{"formula": "monoclinic Ta₅NbN₆", "sg": "Cm, no. 8", "case": "under 20 GPa", "xc": "DFT (PBE)", "average volume per atom [Å³ per atom]": 10.9}
{"formula": "CoAuTl2Al2", "sg": "R-3m", "xc": "MACE-MPA-0 (machine-learned potential)", "elastic stiffness c44 [GPa]": 17.92}
{"formula": "trigonal ordered WSe₁.₂₅Te₀.₇₅", "sg": "P3m1, no. 156", "case": "[1-100] axis strained uniaxially by -1%", "xc": "SevenNet-0+D3(BJ) (machine-learned potential)", "ΔE vs. the undeformed cell [meV per atom]": 0.523, "uniaxial stress (+ tensile, − compressive) [GPa]": -0.773}
{"formula": "tetragonal TiTa₃Co₈", "sg": "P-4m2, no. 115", "case": "(001) biaxial strain, ε = -3%", "xc": "DFT (PBEsol)", "density of electronic states g(E) within roughly 0.4 eV on either side of the Fermi level [states/eV per atom]": 1.358, "near-E_F spin polarization [%]": -8.71, "largest single-site spin moment (m_max) [μ_B]": 0.270, "average in-plane normal stress (+ tensile, − compressive) [GPa]": -14.21}
{"formula": "t-ZrO₂", "case": "(001) biaxial strain, ε = +2%", "xc": "vdW-DF-cx", "calculated E_g [eV]": 3.51, "experimental value": "unstrained ZrO2 (tetragonal, P42/nmc): band gap 5.8 eV"}
{"formula": "c-BAs", "xc": "r2SCAN meta-GGA", "density [g/cc]": 5.192, "mean distance to the closest neighbouring atom [angstrom]": 2.073, "length of lattice vector a [angstrom]": 4.787, "mean B-site bond distance (CN = 4) [angstrom]": 2.073, "experimental value": "density 5.22 g/cm³, a = 4.777 Å"}
{"formula": "BiSb₃S₃Te₃", "case": "two-dimensional crystal, biaxially strained in plane by +3%", "xc": "DFT (PBE)", "mean distance to the closest neighbouring atom [angstrom]": 2.813, "geometric thickness (center to center of the outermost atoms) [angstrom]": 6.945, "shortest Bi nearest-neighbour distance [angstrom]": 2.892, "maximum first-shell Bi–neighbour separation r_max [angstrom]": 3.114}
{"formula": "In2ScAlN4", "sg": "I-4", "xc": "LAK", "calculated E_g [eV]": 2.35}